DFT results

Q: What does r2SCANh give for HgAsP [Pna21, No. 33]?
A: The magnetic moment is 0.00 μB per atom.

Q: What does r²SCAN give for NaZrSb [P4/nmm]?
A: The magnetic moment is 0.00 μB per atom.